{"formula": "4H-SiC", "case": "rhodium interstitial defect (Rh_i), 4H host, defect charge +3", "xc": "DFT (r2SCAN)", "remark": "such values missed their lab check", "initial-state C 1s binding-energy shift from the perfect crystal (mean over 3 atoms 2.2 Å from the defect's centre, the lower in value of 2 sorts there) [eV]": 2.19, "initial-state C 1s binding-energy shift from the perfect crystal (mean over 3 atoms 2.2 Å from the defect's centre, the higher in value of 2 sorts there) [eV]": 2.43}
{"formula": "self-trapped holes (a peroxide at charge +2) in amorphous InGaZnO4 of low density (5.53 g/cm³)", "case": "on atoms within a few Å of an O site at the top of the valence band, originally bonded to Ga at 1.95 Å, Zn at 1.97 Å, Zn at 2.04 Å, Zn at 2.08 Å", "xc": "DFT (r2SCAN)", "remark": "a learned potential made the glass; not checked against measurements, and a related check on crystals missed; a single hole may be bound too weakly; one site in one model; includes a lasting rearrangement of the glass; a lower form of another sort isn't counted; the holes would rather be in the valence band", "effective correlation energy U [eV]": -1.14}
{"formula": "amorphous Ga-Zn-O with Ga:Zn = 2:1", "case": "O atom (neighbours Ga at 1.86 Å (which has 4 O), Ga at 1.87 Å (4 O), Zn at 1.98 Å (4 O); 2.4 Å from the defect) at an O vacancy (charge +2; the missing O was bonded to 2 Ga and 1 Zn; nearest metals Zn at 1.7 Å, Ga at 2.2 Å, Ga at 2.6 Å, Ga at 3.1 Å and Zn at 3.1 Å)", "xc": "LAK ΔSCF on r2SCAN geometries", "remark": "not checked against measurements; a learned potential made the glass; includes a lasting rearrangement of the glass; without the cell's charged background, about 0.2 eV higher per unit of positive charge", "core-level O 1s binding-energy shift (relative to its element's mean in the defect-free film) [eV]": 0.61}
{"formula": "surface reaction SiHCl3* → SiHCl2* + Cl* on silicon-terminated NbSi2(10-12) precovered with 7.8 CH3/nm²", "case": "in-plane cell area 1.53 nm²", "xc": "optB88-vdW//rev-vdW-DF2", "remark": "the same calculation in rev-vdW-DF2 missed its lab check on clean surfaces' barriers; the surface itself rearranges; the barrier may be too high, as the path starts above the reactants' lowest state; the layer rearranges into a higher form than its reference, and a lower one may exist; may include a further rebuilding of the surface; the barrier may be too low, as DFT didn't follow the whole path", "activation barrier from the adsorbed reactant [eV]": 2.60, "reverse activation barrier from the separately adsorbed products [eV]": 2.79}
{"formula": "V_O defect in the interface region of a-Al2O3 on a-SiO2", "case": "2.6 Å into the a-Al2O3 from interface 1", "xc": "HISS", "remark": "one site in one model; a metastable level in HSE06; includes a wider rearrangement of the stack; the same calculation in HSE06 missed its lab check", "transition level above valence band of amorphous Al2O3 (-1/-2) [eV]": 5.38}
{"formula": "a-SiO2 surface at a coverage of 4.1 OH/nm²", "case": "band of the Hf-N stretch of N bonded to two C and Hf (mixed with the skeletal bend at N bonded to two C and Hf; N-C stretch of CH2 bonded to C and N; the lower in wavenumber of 2 such; 2 modes per cell) at the reacting site before the step O-H* + O-Hf(NEtMe)3* → (O)2Hf(NEtMe)2* + HNEtMe (earlier: Hf(NEtMe)4 binds at O-H and loses NEtMe as HNEtMe), in-plane cell area of 1.5 nm²", "xc": "r2SCAN+rVV10", "remark": "such values missed their lab check in r2SCAN+rVV10; one small patch, and a learned potential made the glass", "harmonic wavenumber of the band's lowest mode [cm-1]": 513, "harmonic wavenumber of the band's highest mode [cm-1]": 524}
{"formula": "amorphous Ga-Zn oxide (Ga:Zn = 1:1)", "case": "O atom (bonded to 2 Ga and 2 Zn; 2.48 Å from the defect) at an O vacancy (charge 0; the missing O was bonded to 2 Ga and 1 Zn; nearest metals Ga at 1.2 Å, Ga at 1.7 Å, Zn at 2.7 Å, Ga at 3.1 Å and Zn at 3.3 Å)", "xc": "HSE06 on r2SCAN geometries", "remark": "such values missed their lab check; a learned potential made the glass", "quadrupole coupling C_Q of ¹⁷O [MHz]": -3.23}
{"formula": "bis(cyclopentadienyl)ruthenium(II) adsorbed on a bare TiC(100) slab", "case": "associative (non-dissociative) adsorption at 0.82 nm⁻²", "xc": "r2SCAN+rVV10", "deformation energy of the surface [eV]": 0.01, "deformation energy of the adsorbate [eV]": 0.00, "interaction energy of the deformed adsorbate and surface [eV]": -0.67, "nonlocal dispersion term of the adsorption energy [eV]": -0.45}
{"formula": "Ir(111) (clean)", "case": "band of the bend of CH bonded to two C and Ru (mixed with the bend of CH bonded to two C and Ir; the 2nd highest in wavenumber of 6 such; one mode per cell) at the reacting site after the step RuCp2 → Ru(C5H5)* + C5H5*, in-plane cell area of 1.0 nm²", "xc": "DFT (PBEsol)", "remark": "not checked against measurements; the product may have lower forms", "infrared intensity (per cell, field normal to the surface) [km/mol]": 0.0}
{"formula": "gaseous Nb(OH)4", "case": "name: tetrahydroxoniobium", "xc": "binary-encounter-Bethe (BEB) theory on G0W0 levels//ωB97X-D3(BJ)", "remark": "not checked against measurements", "total electron-impact ionization cross section at 8 eV [Å²]": 0.125, "total electron-impact ionization cross section at 10 eV [Å²]": 0.344, "total electron-impact ionization cross section at 12 eV [Å²]": 0.633, "total electron-impact ionization cross section at 15 eV [Å²]": 2.10, "total electron-impact ionization cross section at 20 eV [Å²]": 4.84, "total electron-impact ionization cross section at 30 eV [Å²]": 8.70}
{"formula": "CHOH adsorbed on Mo(110) precovered with 1.7 C6H6 per nm²", "case": "1.75 nm² cell", "xc": "rev-vdW-DF2", "remark": "this method missed its lab check on clean surfaces; an adsorbed state may be short-lived; the clean surface's cell may differ in width", "change in adsorption energy from the clean surface (positive if weaker) [eV]": 0.12}
{"formula": "Si–N bond cleavage by aqueous HF2⁻ in the silicon nitride cluster model SiF3-NHSiF3", "case": "with 3 extra explicit water molecules and 1 M etchant, via an associative route", "xc": "ωB97M-V/SMD//B3LYP-D4", "remark": "this method missed its lab check", "electronic energy of the third intermediate relative to the separated reactants (adduct) [kJ/mol]": -104.3, "electronic energy of the fourth transition state relative to the separated reactants (2 H transfers) [kJ/mol]": -81.7, "electronic energy of the fifth transition state relative to the separated reactants (H transfer) [kJ/mol]": -120.0, "electronic energy of the fifth intermediate relative to the separated reactants (adduct) [kJ/mol]": -121.4, "electronic energy of the sixth transition state relative to the separated reactants (Si-N breaks) [kJ/mol]": -118.8, "electronic energy of the product complex relative to the separated reactants [kJ/mol]": -170.9}
{"formula": "S-substituted GaAlAs2 (P-4m2, 6.25% of the As sublattice, dopant concentration 1.4×10²¹ cm⁻³)", "case": "ordered-alloy model without spin-orbit coupling, periodic arrangement of neutral dopant atoms, undoped bulk r2SCAN cell dimensions", "xc": "DFT (r2SCAN)", "remark": "the same calculation in HSE06 missed its lab check", "rise of the absorption edge (undoped host with as many electrons in rigid bands) [eV]": 0.504, "optical effective mass (undoped host with as many electrons in rigid bands) [m_e]": 0.366, "unscreened plasma energy (undoped host with as many electrons in rigid bands) [eV]": 2.27}
{"formula": "an O vacancy with added H near the interface of amorphous SiO2 on β-Ga2O3(-201)", "case": "1.0 Å into the β-Ga2O3 from interface 1", "xc": "hybrid DFT (HSE06)", "remark": "one site in one model; the passivant doesn't stay bonded at the defect; its depth differs with its charge; not checked against measurements", "binding energy (positive if bound) relative to interstitial H 5.2 Å into the β-Ga2O3 (Fermi level at the CBM of β-Ga2O3) [eV]": 0.90}
{"formula": "one Pt atom adsorbed on the Ag(111) slab with an applied equibiaxial tensile strain of 1.5%", "xc": "RPBE", "remark": "the same calculation in r2SCAN+rVV10 missed its lab check on metal adatoms", "adsorption energy from the free atom (negative if bound) [eV]": -3.235}
{"formula": "the reaction HfBr* → Hf* + Br* on Hf/N-terminated HfN(100)", "xc": "rev-vdW-DF2", "Hf-Br distance in the transition state (breaking bond) [Å]": 3.87, "magnitude of the transition state's imaginary frequency (rigid slab) [cm-1]": 10, "net Bader charge on the adsorbate in the transition state [e]": -0.39, "zero-point correction to the forward barrier [eV]": -0.01}
{"formula": "substrate-free film of 6 cation layers cut parallel to (0001) from a wurtzite-type ZnO crystal (P63mc)", "case": "3 each of F⁻ and H⁺ adsorbed on the positive and negative surfaces, respectively, per 2×2 cell of 36 Å²", "xc": "r2SCAN+rVV10", "remark": "not checked against measurements; unsure, as the film's gap is nearly or fully closed in r2SCAN+rVV10; rough", "energy of a triplet state above the singlet [eV]": 0.8}
{"formula": "Rh", "sg": "Fm-3m, cubic", "case": "Bi impurity", "xc": "PBEsol on r2SCAN geometries", "remark": "the same calculation in r2SCAN missed its lab check on differences between solutes", "equilibrium activation energy of diffusion by vacancies, from its most stable site [eV]": 3.57}
{"formula": "Cl loss from SiH3Cl* to form SiH3* and Cl* on the Si-terminated (112) facet of tetragonal-phase WSi2 already carrying 14.5 Si adatoms per nm²", "case": "in-plane cell area 1.24 nm²", "xc": "RPBE//rev-vdW-DF2", "remark": "the surface itself rearranges; the search may have missed a lower arrangement of the layer", "reverse activation barrier from the separately adsorbed products [eV]": 1.90}
{"formula": "Y3Al5O12 garnet", "case": "chromium interstitial defect (Cr_i)", "xc": "DFT (r2SCAN)", "distance from the Cr atom to its nearest neighbour, O (charge +5) [Å]": 1.64, "distance from the Cr atom to its nearest neighbour, O (charge +4) [Å]": 1.76, "distance from the Cr atom to its nearest neighbour, O (charge +3) [Å]": 1.82, "distance from the Cr atom to its nearest neighbour, O (charge +2) [Å]": 1.88, "distance from the Cr atom to its nearest neighbour, O (charge +1) [Å]": 1.91}
{"formula": "H-terminated Si(111) (one H per surface Si atom)", "case": "etch step (*Si)3SiI + I2(g) → (*Si)2SiI2 + *SiI (I2 breaking the Si-Si back bond), simulation cell of 1.15 nm²", "xc": "rev-vdW-DF2//r2SCAN+rVV10", "remark": "not checked against measurements; a ligand bridges two atoms, which the equation doesn't show; other bonds change too", "reaction energy (from the separated reactants to the product) [eV]": 1.84}
{"formula": "HfZrO4", "sg": "Pc", "case": "F on O's site next to W on Hf's site, polar orthorhombic phase, Hf and Zr in alternate (001) planes, charge -1, spin 1, on the O site with 2 Hf and 1 Zr at a mean 2.11 Å, about C1 symmetry, nucleus: Zr with 7 O at 2.04 to 2.28 Å, 3.39 Å from the atom with the most spin", "xc": "PBEsol on HSE06 geometries", "remark": "hardly checked against measurements for such a metal; the isotropic part is numerically unsure by about 3 MHz; the isotropic part lacks core polarization", "isotropic ⁹¹Zr hyperfine coupling a [MHz]": -10.9}
{"formula": "zinc-blende BN", "case": "titanium substituting for boron (TiB), overall spin moment 0 μB when the defect charge is +1, 1 μB when it is 0", "xc": "DFT (r2SCAN)", "remark": "such values missed their lab check", "relaxation energy (charge +1, from the geometry of charge 0) [eV]": 0.49, "Huang Rhys factor (charge +1, from the geometry of charge 0)": 4.0, "effective phonon energy (charge +1, along the +1/0 configuration coordinate) [meV]": 108, "relaxation energy (charge 0, from the geometry of charge +1) [eV]": 0.50, "Huang Rhys factor (charge 0, from the geometry of charge +1)": 4.1, "effective phonon energy (charge 0, along the +1/0 configuration coordinate) [meV]": 111}
{"formula": "Si2 Zr1", "sg": "Cmcm, orthorhombic", "case": "vacancy–nitrogen complex (V_Si–N_i), vacancy on the 4c Si site whose nearest neighbor is Si at 2.39 Å, in a hole beside the vacant site", "xc": "r2SCAN + defect scattering theory", "remark": "not checked against measurements", "residual resistivity in the dilute limit (averaged over directions) [μΩ cm per at.%]": 61.2, "residual resistivity in the dilute limit (along a) [μΩ cm per at.%]": 40.5, "residual resistivity in the dilute limit (along b) [μΩ cm per at.%]": 102, "residual resistivity in the dilute limit (along c) [μΩ cm per at.%]": 41.1}